DFT results

HSE12s+SOC gives TaAlSi [Fdd2, no. 43] a density of states N(E) averaged over approximately E$_{F}$ ± 0.2 eV of 0.242 states/eV per atom.
DFT-PBEsol gives HfNb$_{2}$N [P4/nmm, no. 129] (+3% biaxial strain parallel to (001), zero out-of-plane strain) (remark: doubtful: the average over energy may be far from the value at the Fermi level itself, and can even change the other way) a density of states N(E) averaged over approximately E$_{F}$ ± 0.2 eV of 0.730 states/eV per atom.
DFT-HSE06 gives NbW$_{7}$ [P4/mmm, no. 123] (remark: doubtful) a density of states N(E) averaged over approximately E$_{F}$ ± 0.2 eV of 0.310 states/eV per atom.
SCAN gives VSiSb [P4/nmm, no. 129] (at the lattice parameters of NbSiSb) a density of states N(E) averaged over approximately E$_{F}$ ± 0.2 eV of 0.258 states/eV per atom.